1. SnSiS3 (space group P21/c, no. 14), (110)-oriented surface, top layer S (out of 3 S), then S, S (out of SnS), Si, Si, S, Sn (out of SnS), 2 S (out of 3 S) and Sn, from the bulk band edges: r²SCAN+rVV10 ionisation energy 6.26 eV
2. groatite (NaCaMn2(HPO4)2(PO4)), (010)-oriented surface, top layer Na, then half a plane of H4O4 and 2 O, from the bulk band edges: hybrid DFT (HSE06) ionisation energy 6.36 eV
3. SrSbAsO6 (space group P312), (10-11) surface, ending in O over O and As, from the bulk band edges: hybrid DFT (HSE06) ionisation energy 8.92 eV
4. stibnite Sb2S3 (space group Pnma), (101) surface, ending in S over S, from the bulk band edges: r²SCAN+rVV10 ionisation energy 6.09 eV
5. Ba2ZnS3 (space group Pnma), (100) surface, ending in Ba over S and S, from the bulk band edges: r²SCAN+rVV10 ionisation energy 3.98 eV
6. BaRuO4 (space group P21/c), (010) surface, ending in half a plane of O over O, BaRuO, O, O, BaRuO, O, 2 O and O, from the bulk band edges: hybrid DFT (HSE06) ionisation energy 6.25 eV
7. SrGeO3 (space group P21/c), (001) surface, ending in SrO over O, from the bulk band edges: hybrid DFT (HSE06) ionisation energy 6.44 eV
8. magnesium zinc oxide (MgZn2O3) (space group Cc, no. 9), (010)-oriented surface, top layer MgZnO2, then Zn2O2, from the bulk band edges: DFT (r2SCAN) ionisation energy 5.79 eV
9. Cr2SiO4 (space group Fddd, no. 70), (111)-oriented surface, top layer Cr, then O, from the bulk band edges: hybrid DFT (HSE06) ionisation energy 5.59 eV
10. titanium bromide (TiBr2) (space group P-3m1, no. 164), (10-11)-oriented surface, top layer Br, then Ti, from the bulk band edges: hybrid DFT (HSE06) ionisation energy 5.96 eV
11. Sr2Ca(PO4)2 (space group R-3m), (01-15) surface, ending in O over 2 O, from the bulk band edges: hybrid DFT (HSE06) ionisation energy 7.71 eV
12. ordered AlAs0.5P0.5 (space group P-4m2, no. 115), (100)-oriented surface, top layer AlAs, then AlP, from the bulk band edges: DFT (r2SCAN) ionisation energy 5.78 eV
13. cesium cobalt oxide (Cs2CoO3) (space group Cmce, no. 64), (010)-oriented surface, top layer Cs, then O, from the bulk band edges: r²SCAN+U ionisation energy 3.41 eV
14. KNaGeO3 (space group Pna21), (110) surface, ending in Na over KO, from the bulk band edges: hybrid DFT (HSE06) ionisation energy 5.61 eV
15. double perovskite Ba2LuSbO6, (110)-oriented surface, top layer 2 O, then Ba2LuSbO2, from the bulk band edges: DFT (r2SCAN) ionisation energy 6.22 eV
16. cesium platinum hydride (Cs2PtH6) (space group Fm-3m, no. 225), (110)-oriented surface, top layer 2 H, then Cs2PtH2, from the bulk band edges: DFT (r2SCAN) ionisation energy 5.73 eV